Computed values

monoclinic InGaAl₂P₂SbAs (Cm, #8) by r2SCAN+rVV10 → mixing enthalpy with respect to Cm InGaAl₂P₂Sb₂ and Cm InGaAl₂P₂As₂ 19.85 meV per atom